Simulation summary

We ran r2SCAN on YIn2 [Imma] and found that its wavelength (dip in reflectance) is 740 nm and its reflectance (dip in reflectance) is 50 %. We ran r2SCAN on RhIr2Ga4 [I4/mmm] and found that its wavelength (dip in reflectance) is 710 nm and its reflectance (dip in reflectance) is 44 %.